Computed values

- AlB2-type LuB2 [P6/mmm, #191]: optB86b-vdW formation energy -0.75 eV/atom
- chalcopyrite GaCuTe2: vdW-DF2 formation energy -0.31 eV/atom [expt.: formation enthalpy = -168.2 kJ/mol]
- NaCl-type LiI: vdW-DF2 formation energy -1.30 eV/atom [expt.: formation enthalpy = -270.08 kJ/mol (single crystal, 298.15 K, solution calorimetry)]
- MnIrSn [F-43m]: vdW-DF-cx formation energy -0.05 eV/atom
- ZnGdCsTe3 [Cmcm, #63]: HSE06+D3 formation energy -1.27 eV/atom
- orthorhombic Ca2Ge: vdW-DF-cx formation energy -0.68 eV/atom
- L12 LaPd3 [Pm-3m]: BEEF-vdW, with its ensemble's spread formation energy -0.83 eV/atom
- delta′-LiAl3 [Pm-3m]: DFT (PBEsol) formation energy -0.09 eV/atom
- Pb7O4(BO3)Br3 [C2/c]: DFT (PBEsol) formation energy -1.31 eV/atom
- CeS [Fm-3m]: revPBE+D3 formation energy -2.12 eV/atom [expt.: formation enthalpy = -459.4 kJ/mol (298 K)]
- monoclinic ZrO2 [P21/c]: revTPSS formation energy -3.47 eV/atom [expt.: formation enthalpy = -261.5 kcal/mol (monoclinic, 298 K)]
- 2H-WSe2 [P63/mmc, #194]: AM05 (remark: it relaxed far from the starting structure) formation energy -0.59 eV/atom [expt.: formation enthalpy = -185.3 kJ/mol (298 K)]